Within r²SCAN, Li₅TaO₅ (001) (space group C2/m, no. 12) is found to have a surface energy σ of 0.77 J/m2.

Within r2SCAN, with independent particles, pyrochlore Bi₂Rh₂O₇ (gap: HSE06, wavelength: 248, period: 100, width: 30, height: 150) is found to have a thin-film refractive index (n) at λ = 248 nm of 2.86 and a thin-film extinction coefficient (k) at λ = 248 nm of 1.88.

ordered ZnGeSb₁.₅As₀.₅ (space group C2, no. 5) was studied in r²SCAN, where its calculated minimum direct band gap equals 0.17 eV.

Al₅BO₅ (space group P3, no. 143) was studied in DD-r2SCANH, where its calculated band-gap energy equals 4.44 eV.

Within r²SCAN, Ta₂Mo₃ (space group I4/mmm, no. 139) is found to have a shear modulus of elasticity of 100 GPa and an E of 264 GPa.

NiIr₃Ge₄ (101̄) (space group Pm, no. 6) (no spin) was studied in r²SCAN, where its surface energy σ equals 1.70 J/m2.

La₂LuYTi₄O₁₀S₄ (space group Amm2, no. 38) was studied in r²SCAN, where its electronic dielectric constant equals 6.23, its frequency of the softest optical mode at the Brillouin-zone center equals 62 1/cm and its highest phonon frequency at Γ with the non-analytical term correction equals 1025 1/cm.

Within HSE06, Cs2BiSb (space group P212121) is found to have a calculated minimum direct band gap of 0.95 eV and a calculated SOC-corrected band gap of 0.70 eV.